DFT results

crystal  symmetry  system  method  result  experiment
MnCoNi6  P4/mmm  -  GGA-PBEsol  lattice parameter a 3.486 Å; cell parameter along the c axis 7.003 Å  -
hexagonal palladium silicide  -  substitutional Ga impurity at the Si site (Ga_Si) (site 2 of 2), 11.1% Ga  r²SCAN  mean density of states in a window of roughly ±0.4 eV centred on EF 0.247 states/eV per atom  -
AsBrSn₂  Pmn2₁, no. 31  two-dimensional (2D) nanosheet, 1 layer  GGA-PBE  calculated direct band gap 1.017 eV  -
O₄TaV (010)  Cmmm, no. 65  13.5 Å film  GGA-PBE  surface energy γ 0.48 J/m^2  -
GaAlO3  R3c  -  GGA-PBEsol  ρ 5.272 g cm⁻³; ⟨dNN⟩ 1.885 Å; lattice parameter a 4.890 Å; cell parameter along the c axis 13.20 Å; average distance from Ga to its 6 nearest neighbors 2.005 Å  -
nickel cobalt sulfide (NiCo₂S₄)  I4₁/amd, no. 141  substitutional Pb impurity at the Co site (Pb_Co), 1 in 8  RPBE  mean density of states in a window of roughly ±0.4 eV centred on EF 0.637 states/eV per atom  -
zinc-blende SiGe  F-43m  (110) surface, 3.9 Å film, hydrogen-capped  HSEsol  calculated energy gap 2.85 eV  Si0.5Ge0.5 (alloy, amorphous): optical gap = 1.45 eV (film, hydrogenated a-Si,Ge:H, about 50 at.% Ge, glow discharge, Tauc plot)
Au₃LuPtZr  Cm, no. 8  -  SevenNet-l3i5 (machine-learned potential)  average volume per atom 19.5 Å³/atom  -
ZnCdSn2O6  R3  In substituting for Sn (site 2 of 2), 1 in 8  BLYP  calculated largest spacing between adjacent energy levels near the Fermi level 1.399 eV; calculated HOMO-LUMO gap 0.000 eV  -
sodium yttrium fluoride (NaYF₄)  R-3m, no. 166  (11-20)-oriented surface, 7.7 Å film  DFT-LDA  surface energy γ 0.65 J/m^2  -
CrSn₂  -  slab cut parallel to the (0001) plane, about 10 Å thick  GGA-PBEsol  magnetization M 0.98 μB/atom  -
InGaS3  R32  (10-10) surface, 3.7 Å film  GGA-PBEsol  ionization potential 6.29 eV  -